First-principles data

Formula	Symmetry	System	Method	Remark	Electron effective mass [m_0]
YSc2InN4	No. 160	-3.6% biaxial strain in the (0001) plane	r2SCAN meta-GGA	-	0.39
ordered Sn0.125Si0.875C	No. 6	+4.5% shear strain between [010] and [100]	DFT-LDA	-	0.34
BaB2S4	No. 9	-	DFT (PBEsol)	-	1.15
Sc2YAlO6	P-6m2	-	DFT (PBEsol)	-	0.62
InCu7O4	P2/m	-1.5% biaxial strain in the (100) plane	DFT (PBE)	-	0.23
Ba2Bi2O5	No. 14	-2.4% biaxial strain in the (001) plane	r2SCAN meta-GGA	-	0.63
defect chalcopyrite ZnGa2S4	No. 82	-2% biaxial strain in the (001) plane	AM05	-	0.23
K2TeOF4	No. 63	at 1.5 GPa	DFT (PBEsol)	-	1.64
Zr3Se5S	-	2D slab, on the lattice of Sn3Se5S	DFT (PBE)	-	0.45
Cu2ZnHfS4	I-4	+2% uniaxial strain along [110], other dimensions held	DFT (PBEsol)	-	0.57
ordered In0.5Ga0.5AlSe3	No. 146	-	DFT (PBEsol)	doubtful: the gap is so narrow that the bands may be inverted	0.05
zircon-type CaCrO4	-	-	DFT (PBE)	-	1.40
LuAgS2	I41/amd	-0.8% biaxial strain in the (100) plane	r2SCAN meta-GGA	-	0.29
ordered Hf0.5Zr0.25Ti0.25O2	No. 160	-	r2SCAN+D3(BJ)-ATM	-	2.75
LuAl3O6	No. 146	+1.5% biaxial strain in the (11-20) plane	PBE+D3	-	0.36
Sr2ZrPbO6	No. 225	-	DFT (PBE)	-	0.38